Formula	System	Functional	Remark	Result
reaction AlH(Me-amd)* → AlH* + Me-amd* on Al/Cu-terminated η2-CuAl(001) (axes b < c < a)	Me-amd: N,N'-dimethylacetamidinate	rev-vdW-DF2	this method puts whole depositions too far uphill	ΔrE for separately adsorbed species 0.13 eV
reaction of Al(CH₃CH(CH₂)CH₃)3F* with RuF₄* to give Al(CH₃CH(CH₂)CH₃)2F* and Ru(CH₃CH(CH₂)CH₃)F₄* on the Al/Ru-terminated (110) surface of RuAl	-	optB88-vdW//rev-vdW-DF2	this method puts whole depositions too far uphill	ΔrE for separately adsorbed species -0.42 eV
cyclo[CCH₂CH₂CHCCHCH₂CH]* → cyclo[CCHCH₂CHCCHCH₂CH]* + H* on Pt(111)	-	RPBE//rev-vdW-DF2	not checked against measurements	ΔrE for separately adsorbed species 0.09 eV
bare rutile TiO2(110)	etch step *OH + *OH → *O + H2O(g) (H2O forming from OH and a neighbouring OH; once the site has reacted with 2 HCl), 1.15 nm² cell	r2SCAN+rVV10	not checked against measurements; other bonds change too; sensitive to the slab's thickness; the initial surface may have a lower form	ΔE_rxn (separated products, best site found) 1.58 eV
fluorinated bixbyite In₂O₃(111) with 3.4 F/nm²	ligand transfer F* + Hacac → acac* + HF, which hands acac to a top In atom (originally bonded to 3 O and 3 F), 1.78 nm² surface cell	HSE06-D3(BJ)//r2SCAN+rVV10	not checked against measurements; the ligand ends on another atom	reaction energy from the strongest-bound state located to the separated products 1.12 eV
α-cristobalite SiO2(101) with 4.9 single silanols per nm²	reaction O-Si(OEt)3* → O-SiH(OEt)2* + MeCH=O (β-hydride elimination; following O-H* + Si(OEt)4 → O-Si(OEt)3* + EtOH; the grafted Si is bonded to one O of the surface), 1.63 nm² cell	HSE06-D3(BJ)//r2SCAN+rVV10	not checked against measurements	net reaction energy to the desorbed, separated products 2.33 eV; energy of reaction to the adsorbed products (desorption not included) 1.95 eV; energy required to desorb the gaseous product 0.39 eV
Al-adatom-stabilized clean AlN(0001̄)-(2×2) surface	reaction CBr4(g) → CBr3* + Br* (dissociative adsorption; CBr3 goes to the Al adatom and Br to the N rest atom) at an adatom and the nearest rest atom (bare Al and bare N), 1.00 nm² surface cell	ωB97M-V//r2SCAN+rVV10	not checked against measurements	reaction energy relative to the separated reactants -2.76 eV
the reaction SiHOC(CF3)(CHC(CF3)(O))* → SiOC(CF3)(CHC(CF3)(O))* + H* on Cu(111)	-	optB88-vdW//rev-vdW-DF2	not checked against measurements	ΔrE for separately adsorbed species 0.28 eV
dissociation step Mo(NH₃)P(PF₃)₄(ad) → Mo(NH₃)P(PF₃)₃(ad) + PF₃(ad) on β-Mo₂N(001) with mixed Mo/N termination	-	rev-vdW-DF2	this method puts whole depositions too far uphill	ΔrE for separately adsorbed species -0.89 eV
dissociation of adsorbed CHCC to adsorbed CH and C2 on Sc/Si-terminated ScSi(010) (c < a < b setting)	-	r2SCAN+rVV10//rev-vdW-DF2	not checked against measurements	ΔrE for separately adsorbed species 0.22 eV
Cl-terminated m-HfO₂(1̄11) (9.2 Cl nm⁻²)	ligand transfer Cl* + Zn(C2H5)2 → C2H5* + ZnCl(C2H5), which hands C2H5 to a top Hf atom (originally bonded to 4 O and 3 Cl), 1.31 nm² surface cell	rev-vdW-DF2//r2SCAN+rVV10	not checked against measurements; includes the strain of a crowded layer	ΔE_rxn (separated reactants → separated products, lowest-energy surface configuration found) 0.39 eV
Al–CH₃CH(CH₂)CH₃ bond cleavage in Al(CH₃CH(CH₂)CH₃)(CH₃)* to Al(CH₃)* + CH₃CH(CH₂)CH₃* on the Al-terminated (110) surface of D023-ZrAl₃	-	r2SCAN+rVV10//rev-vdW-DF2	this method puts whole depositions too far uphill	ΔrE for separately adsorbed species -0.15 eV